Calculated properties

## Rb2Te3 [Pnma], (101) surface
r2SCAN meta-GGA results
surface energy: 0.16 J/m2

## VFe4Co(111) surface [P4/mmm]
r2SCAN meta-GGA results
surface energy: 2.79 J/m2

## CuBC4N4(221) surface [P-43m]
r2SCAN meta-GGA results
remark: perhaps lowered by a distortion
surface energy: 0.36 J/m2

## Y2In2Se5(0001) surface [P-3m1]
r2SCAN+rVV10 results
remark: perhaps lowered by a distortion
surface energy: 0.17 J/m2

## ordered Mg2In2.5Al0.5(210) surface [P4/m]
r2SCAN meta-GGA results
surface energy: 0.59 J/m2

## Dy3Sc2S7(101) surface [C2/m]
r2SCAN meta-GGA results
surface energy: 0.69 J/m2

## ThCr2Si2-type SrPd2Sb2(102) surface
r2SCAN meta-GGA results
surface energy: 0.63 J/m2

## BiTeSe3 [P21/m], (113) surface
r2SCAN+rVV10 results
surface energy: 0.15 J/m2

## hcp Ni(10-10) surface
r2SCAN meta-GGA results
surface energy: 2.16 J/m2
expt.: Ni (phase not stated): mean surface energy 1.81 J/m² (at melting point)

## ZrOS(210) surface [P213]
r2SCAN+rVV10 results
surface energy: 1.30 J/m2

## h-TbInO3(10-10) surface
r2SCAN meta-GGA results
surface energy: 1.23 J/m2

## MnCo3Si4(01-12) surface [R3]
r2SCAN meta-GGA results
surface energy: 1.92 J/m2

## SrZnPF(103) surface [P4/nmm]
r2SCAN meta-GGA results
surface energy: 0.77 J/m2

## ThZr2Co9(0001) surface [R-3m]
r2SCAN meta-GGA results
surface energy: 2.10 J/m2

## Ca6HfO8(311) surface [Fm-3m]
r2SCAN meta-GGA results
surface energy: 1.45 J/m2

## Hf2TcIr(211) surface [Fm-3m]
r2SCAN meta-GGA results
surface energy: 2.84 J/m2

## RaAl(BO3)F2(10-12) surface [P-62c]
r2SCAN meta-GGA results
surface energy: 0.71 J/m2

## ScSi2(010) surface [Cmmm]
r2SCAN meta-GGA results
surface energy: 0.86 J/m2

## La3AsO(211) surface [Pm-3m]
r2SCAN+rVV10 results
remark: perhaps lowered by a distortion
surface energy: 0.82 J/m2

## ScZr3N4(01-15) surface [R-3m]
r2SCAN meta-GGA results
surface energy: 2.01 J/m2

## LaGaSe2 [Pm], (11-1) surface
r2SCAN+rVV10 results
surface energy: 0.72 J/m2

## Mg2CdSe3 [Cc], (33-1) surface
r2SCAN meta-GGA results
surface energy: 0.48 J/m2

## Ag4Mn3O8(11-20) surface [R32]
r2SCAN+U results
remark: may be polar
surface energy: 1.05 J/m2

## Zr2NbC2(101) surface [C2/m]
r2SCAN meta-GGA results
surface energy: 2.07 J/m2